Simulation summary

HSE06 run on MnRhP(001) slab (Pnma, no. 62), slab thickness = 14.0 Å (remark: doubtful: it includes the strain energy of another functional's geometry) finished: surface formation energy = 1.39 J/m2
r2SCAN+rVV10 run on Ta2Ti3C5 (Immm, no. 71) finished: atomic volume = 10.5 Å³ per atom
r2SCAN run on Cs2TeCl4Br2 (I4/mmm), (100) surface, 11.3 Å film finished: surface formation energy = 0.11 J/m2
r2SCAN run on KBaTa2O6 (I4/mmm, no. 139), C-for-O substitution, on 1 of 18 sublattice sites finished: average DOS within approximately ±0.4 eV of the Fermi level = 0.115 states/eV per atom